First-principles data

According to r²SCAN+rVV10 on rescaled rev-vdW-DF2 geometries, one indium atom incorporated on the silicon sublattice of CoSi at 3.0 Å below the Co/Si-terminated (100) face (remark: the same calculation in rev-vdW-DF2 missed its lab check on pure metals; the slab may have a lower magnetic state) has an energy of the impurity at this site relative to the same kind of site 4.4 Å deep (negative means more stable here) of -0.09 eV. According to RPBE on r²SCAN geometries, Re_Cu at the (111) intrinsic stacking fault in Cu in Fm-3m (remark: not checked against measurements) has a segregation energy at the site closest to the fault plane (negative = bound) of 0.064 eV and an E_seg at the most stable site near the fault, negative for binding of -0.012 eV. According to PBEsol on rescaled r²SCAN geometries (VASP), S on C's site at the intrinsic stacking fault on (111) in SiC in F-43m (charge 0) (remark: not checked against measurements; the charge may not stay on the guest) has a segregation energy at the site closest to the fault plane (negative = bound) of 0.758 eV and an E_seg at the most stable site near the fault, negative for binding of 0.183 eV. According to r2SCAN, Au replacing Rh at the coherent twin interface with (111) twin plane in Rh in Fm-3m (remark: not checked against measurements) has a segregation energy at the site closest to the fault plane (negative = bound) of -0.022 eV. According to BEEF-vdW on rescaled rev-vdW-DF2 geometries, F in place of one Ti atom 2.8 Å below the Si/Ti-terminated C54-TiSi2(131) surface (axes a < b < c, F relaxes off the site) (remark: the same calculation in rev-vdW-DF2 missed its lab check on pure metals; a host atom moved far off its site; reference state: a host atom moved far off its site) has an energy of the impurity at this site relative to the same kind of site 4.6 Å deep (negative means more stable here) of -0.36 eV. According to RPBE on r²SCAN geometries, H_i at the I2 fault lying in the (0001) plane in Zr in P63/mmc (remark: not checked against measurements) has a ΔE_seg, most favourable site in the fault, negative values favouring segregation of -0.173 eV. According to rev-vdW-DF2, As substituting for one Ta atom at a depth of 0.8 Å in Si-terminated TaSi2(10-12) (off-site relaxation of As) (remark: this method missed its lab check on pure metals; reference state: metastable, as a structure with a displaced host atom lies lower) has an energy of the impurity at this site relative to the same kind of site 4.2 Å deep (negative means more stable here) of -2.65 eV. At the r2SCAN level, substitutional Ti on the Mo site at the maximum of the generalized stacking fault energy (GSFE) curve for 1/2[11-1] slip on the (112) plane in Mo in Im-3m (remark: not checked against measurements) shows a segregation energy at the site closest to the fault plane (negative = bound) of 0.102 eV and an E_seg at the most stable site near the fault, negative for binding of 0.081 eV. According to r2SCAN, Hf on W's site at the top of the slip by 1/2[1-11] on (110) in W in Im-3m (remark: not checked against measurements) has a segregation energy at the site closest to the fault plane (negative = bound) of -0.251 eV and a change in fault energy per 1% of sites, estimated for a dilute random solid solution of -3.7 mJ/m². According to HSE06 on r²SCAN geometries (VASP), C on In's site at the intrinsic stacking fault on (111) in InSb in F-43m (charge +1) (remark: not checked against measurements; the reference site may not be converged; uncertain by about 0.005 eV from the potential step across the fault) has a dopant segregation energy at the site closest to the fault plane, taken from the side of the polar fault with the lower dopant energy, negative values meaning segregation is favored of -0.006 eV and a minimum segregation energy over sites near the planar fault, for the side of the polar fault on which the defect has the lower energy, negative if bound to the fault of -0.011 eV. According to r2SCAN, Ge substituting for N at the I1 intrinsic stacking fault on (0001) in AlN in P63mc (charge state -1) (remark: not checked against measurements) has a dopant segregation energy at the site closest to the fault plane, taken from the side of the polar fault with the lower dopant energy, negative values meaning segregation is favored of -0.216 eV. According to PBEsol on r²SCAN geometries, substitutional Ir on the Nb site at the maximum of the generalized stacking fault energy (GSFE) curve for 1/2[1-11] slip on the (110) plane in Nb in Im-3m (remark: not checked against measurements) has a segregation energy at the site closest to the fault plane (negative = bound) of 0.355 eV and an E_seg at the most stable site near the fault, negative for binding of 0.031 eV.